Calculations on Nb$_4$Ir$_5$Sb$_5$ in I-4 with r²SCAN shifted to the HSE06 gap yield a refractive index at long wavelengths of 4.00, an electronic permittivity of 16.0, a refractive index at 589 nm of 5.14, a birefringence at long wavelengths of 0.015, a birefringence at 589 nm of 0.027 and an onset of direct absorption at 1 per μm of 1.92 eV.
Calculations on PbAc2NiO6 in C2/m with r²SCAN+U shifted to the HSE06 gap yield a refractive index at long wavelengths of 2.20, an electronic permittivity of 4.85, a refractive index at 589 nm of 2.29, a birefringence at long wavelengths of 0.046, a birefringence at 589 nm of 0.050 and an onset of direct absorption at 1 per μm of 3.34 eV.
Calculations on GdYI6 in C2 with r²SCAN+rVV10 shifted to the HSE06 gap yield a refractive index at long wavelengths of 2.06, an electronic permittivity of 4.24, a refractive index at 589 nm of 2.14, a birefringence at long wavelengths of 0.032, a birefringence at 589 nm of 0.042 and a Abbe number of 17.
Calculations on AgI in P63mc with r²SCAN shifted to the HSE06 gap with spin–orbit coupling yield a refractive index at long wavelengths of 2.25, an electronic permittivity of 5.08, a refractive index at 589 nm of 2.41, a birefringence at long wavelengths of 0.143, a birefringence at 589 nm of 0.193 and an onset of direct absorption at 1 per μm of 2.36 eV. When AgI (iodyrite, P63mc) is measured, the size of the birefringence is 0.01 (single crystal, at 589 nm). When AgI (phase not stated) is measured, the refractive index is 2.21 (at 589 nm) and the electronic permittivity is 4.9 (optical dielectric constant).
With r²SCAN+rVV10 shifted to the HSE06 gap, we obtain for C14H8Br2F2O2 in P21/c a refractive index at long wavelengths of 1.78, an electronic permittivity of 3.19, a refractive index at 589 nm of 1.83, a birefringence at long wavelengths of 0.294, a birefringence at 589 nm of 0.324 and a Abbe number of 26.
Calculations on Cs3Ca2I7 in I4/mmm with r²SCAN shifted to the HSE06 gap with spin–orbit coupling yield a refractive index at long wavelengths of 1.80, an electronic permittivity of 3.25, a refractive index at 589 nm of 1.85, a birefringence at long wavelengths of 0.006, a birefringence at 589 nm of 0.007 and a Abbe number of 25.
Calculations on KYTiO4 in Pbcm with r²SCAN shifted to the HSE06 gap yield a refractive index at long wavelengths of 1.96, an electronic permittivity of 3.86, a refractive index at 589 nm of 2.01, a birefringence at long wavelengths of 0.081, a birefringence at 589 nm of 0.080 and a Abbe number of 32.
Calculations on Bi$_2$MnFeO$_6$ in P1 with r²SCAN+U shifted to the HSE06 gap yield a refractive index at long wavelengths of 2.43, an electronic permittivity of 5.88, a refractive index at 589 nm of 2.55, a birefringence at long wavelengths of 0.129, a birefringence at 589 nm of 0.158 and a Abbe number of 14.